DFT results

formula, symmetry, system, theory, result
tetragonal Cs-Mg-Bi compound CsMg4Bi3, P4/mmm, element: Bi, DFT-PBE, Bi EFG V_zz 4.51 10²¹ V/m²; η_Q(Bi) 0.00; ²⁰⁹Bi quadrupole coupling constant 46.00 MHz; highest Bi-209 NQR transition frequency 7.70 MHz
BaBiI, P4/nmm, -, r2SCAN+rVV10, Bi EFG V_zz -121.02 10²¹ V/m²; η_Q(Bi) 0.00; highest Bi-209 NQR transition frequency 205.8 MHz
tetragonal BaBi4Cl2O6, I4/mmm, -, r2SCAN+rVV10, Bi EFG V_zz -30.33 10²¹ V/m²; η_Q(Bi) 0.00; highest Bi-209 NQR transition frequency 51.6 MHz